crystal & space group & case & theory & remark & result \\
\hline
InP & F$\bar{4}$3m & constant hydrostatic P = 4 GPa, tension ∥ [111], other σ$_{ij}$ relaxed, σ and ε referenced to the state under P alone & r²SCAN & - & interatomic distance of the most elongated In-P neighbor pair at 12.5% strain in tension 2.699 Å; interatomic distance of the most elongated In-P neighbor pair at 15% strain in tension 2.757 Å \\
CF$_4$ on bare tetragonal rutile SnO$_2$(110) & - & molecularly adsorbed at 0.78 per nm² & r2SCAN+rVV10 & - & slab deformation energy 0.01 eV; E$_{def}$(adsorbate) 0.03 eV; interaction energy of the deformed adsorbate and surface -0.51 eV; adsorption energy contribution from nonlocal vdW correlation -0.24 eV; ΔZPE_ads 0.02 eV; maximum adsorbate vibrational wavenumber (harmonic approximation) 1307 cm⁻¹ \\
gas-phase reaction BEtCl2 → BEtCl + Cl & - & - & a collision-limit estimate on ωB97M-V//PBE0-D3(BJ) & not checked against measurements & log10(k∞,max/s⁻¹) at 200 °C -39.8; log10(k∞,max/s⁻¹) at 300 °C -29.9; log10(k∞,max/s⁻¹) at 400 °C -22.9 \\
a single Au adatom on bare wurtzite ZnO(10-10) & - & unreacted with the surface & r2SCAN+rVV10 & this method missed its lab check & energy released on adsorbing a free atom from vacuum (positive if exothermic) 1.76 eV \\
clean Ru(0001) & - & reaction Ru(EtCp)(NC4H4) → Ru(EtCp)* + NC4H4* (Ru(EtCp)(NC4H4) = (ethylcyclopentadienyl)(pyrrolyl)ruthenium) at a full inhibitor layer of bis(dimethylamino)dimethylsilane (bound by SiMe2(NMe2)2 → SiC6H17N2* + ½ H2; 1.9 per nm²), 1.57 nm² supercell, gas pressure 10 Pa & transition-state theory on r2SCAN+rVV10 & not checked against measurements; from a constrained structure, not a true saddle; the inhibitors move aside, over an unknown barrier; the top may be a constrained point on the way into the layer; with estimated vibrations & log10 of the pre-exponential factor for the reaction from the adsorbed state in s⁻¹ at 250 °C 12.6; base-10 logarithm of the unimolecular rate constant from the adsorbed state in s⁻¹ at 250 °C -2.4 \\
O interstitial near the amorphous HfO$_2$/amorphous InGaZnO$_4$ interface & - & inside the amorphous HfO$_2$ film, 3.9 Å off interface 1, +2 state bonded to 3 hafnium and 1 oxygen, -2 state bonded to 3 hafnium & HSE06 & one site in one model; includes a wider rearrangement of the stack; the defect moves or rebonds away from this site; not converged with the cell's size; its depth differs with its charge; this method missed its lab check & spacing of the (q/q−1) and (q+1/q) charge transition levels, U_eff = ε(q/q−1) − ε(q+1/q), at q = -1 -1.76 eV \\
surface-bound C$_2$H$_5$ on silicon-terminated Mo$_5$Si$_3$(110) & - & - & rev-vdW-DF2 & this method missed its lab check & ΔE$_f$ [CH$_4$(g)/H$_2$(g) reference] 0.73 eV \\
gaseous Ga(AsH3) & - & name: (arsine)gallium & B2GP-PLYP-D3(BJ)//ωB97X-D3(BJ) & not checked against measurements & vertical ionization energy 5.44 eV; adiabatic ionization energy 5.35 eV; EA_vert 0.20 eV; electron affinity E(optimized neutral) − E(optimized anion) 0.34 eV; vertical electron detachment energy of the anion 0.38 eV \\
free-standing (010) slab of monoclinic (P21/c) ZrO$_2$ with 8 cation layers & - & adsorbate-free & r2SCAN+rVV10 & not checked against measurements & mean nearest-neighbor cation–anion distance in cation layer 1 from the surface (two-face average) 2.092 Å; mean nearest-neighbor cation–anion distance in cation layer 2 from the surface (two-face average) 2.145 Å; mean nearest-neighbor cation–anion distance in cation layer 3 from the surface (two-face average) 2.139 Å; mean nearest-neighbor cation–anion distance in cation layer 4 from the surface (two-face average) 2.141 Å \\
aqueous cleavage of the Si-O bond of Si(OH)2-O in the ring Si(OH)2O(SiH2O) (a cluster model of strained SiO2) by acid hydrolysis with H3O⁺ & - & with 3 extra explicit water molecules and 1 M etchant, via an associative route & DLPNO-CCSD(T)/CBS//B3LYP-D4 plus ωB97M-V/SMD solvation & this method missed its lab check; probably too high, as the hydronium must stay beside the bond & G$_{rel}$ of the product complex (25 °C, reference: infinitely separated reactants) -60.4 kJ/mol \\
β-phase Si$_3$N$_4$ (0001) surface functionalized with NH$_2$ at 6.0 groups/nm² and NH at 6.0 groups/nm² & - & etch step (*N)2(*NH)Ge(NH2) + HF(g) + H2O(g) → (*N)2(*NH)GeF + H2O(g) + NH3(g) (HF replacing NH2, with H2O as the proton's relay; Ge in place of the reacting Si atom), 1.50 nm² slab model & r2SCAN+rVV10 & - & ΔE$_{ZPE}$, adsorbed reactant to TS 0.06 eV; ZPE correction to the transition-state energy relative to the separated reactants 0.25 eV; ZPE contribution to E$_{coads}$ of both molecules before reaction 0.19 eV; zero-point vibrational energy (ZPVE) correction to the reaction energy, with reactants and products at infinite separation 0.03 eV \\
clean W(110) & - & surface W atom (bonded to 10 W, and to Ti of the adsorbate; 0.1 Å below the adsorbate-free surface's top heavy atom; W-W 2.63 to 3.27 Å, W-adsorbate Ti 3.26 Å) beside the adsorbed product of the step Ti(NMe2)4 → Ti(NMe2)3* + NMe2*, coverage 0.88 × 10¹⁴ cm⁻² & r2SCAN ΔSCF on r2SCAN+rVV10 geometries & its lab check passed, but had no case like this; the product may have lower forms & BE(W 4f7/2) relative to the Fermi edge with single-line experimental calibration 30.99 eV; W 4f7/2 chemical shift referenced to the substrate's own W 4f7/2 line -0.40 eV; initial-state component of the W 4f7/2 binding energy shift with respect to the substrate line -0.26 eV; final-state term of ΔE$_B$(W 4f7/2) relative to the substrate peak -0.14 eV \\